Simulation summary

We ran DFT-PBE on LiMnPtSn (space group F-43m) and found that its density is 9.70 g/cc, its E_hull (compound itself excluded from the hull) is 31 meV per atom, its cohesive energy is 3.99 eV/atom and its electronic DOS g(E_F) is 0.17 per eV per atom.

When RhCr₂O₄ (space group Fd3̄m) is calculated with DFT (r2SCAN), the calculated VBM–CBM gap is 1.11 eV.

We ran DFT (r2SCAN) on MnVMoO6 (space group P1) and found that its maximum local moment m_max is 3.92 μ_B, its spontaneous magnetization is 0.00 T and its FM stabilisation energy against the most favourable competing order is -28.5 meV per magnetic atom.

When ordered ZrI₁.₅Br₀.₅ (space group P2₁/m) is calculated with r2SCAN+rVV10, the E_hull (compound itself excluded from the hull) is 22 meV per atom.

When EuNaPO₄ (space group P3m1) is calculated with r2SCAN+rVV10, the volume is 12.6 Å3/atom.

We ran DFT (r2SCAN) on ZnHf₂Sb₂ (space group Immm) and found that its magnetization M is 0.00 μ_B/atom.

We ran DFT (r2SCAN) on Ir₂RhMnSi₂ (space group Pmn2₁) and found that its density is 11.93 g/cc, its cohesive energy is 6.07 eV/atom and its electronic DOS g(E_F) is 0.343 per eV per atom.

When ReTa₂SeS₅ (space group Cm) is calculated with r2SCAN+rVV10, the volume is 19.1 Å3/atom.

We ran r2SCAN+U on CsV2O5 (space group P4/n) and found that its calculated VBM–CBM gap is 1.95 eV.

We ran a learned potential on MgNiSi2 (space group Cmcm) and found that its energy difference E(lowest other structure found) − E(crystal) with both relaxed by an ML potential instead of DFT is -21 meV per atom.

When Na2LiAgF6 (space group Fm-3m) is calculated with DFT (r2SCAN), the volume is 12.6 Å3/atom.

We ran DFT (r2SCAN) on Cr₄Na₃O₈ (space group R3̄m) (remark: the magnetic order is undecided) and found that its magnetization M is 0.33 μ_B/atom.

When YFeCo2 (space group R-3m) is calculated with DFT-PBE, the volume is 14.9 Å3/atom.

We ran DFT (r2SCAN) on Al₃Ni₂Zr (space group P6/mmm) and found that its volume is 14.6 Å3/atom.

When V₂NaCsO₆ (space group C2/c) is calculated with DFT (r2SCAN), the density is 3.51 g/cc, the E_hull (compound itself excluded from the hull) is 10 meV per atom and the cohesive energy is 5.33 eV/atom.

When Fe₈B₁₂O₂₉ (space group P4̄3m) is calculated with r2SCAN+U, the ΔH_f is -2.20 eV/atom.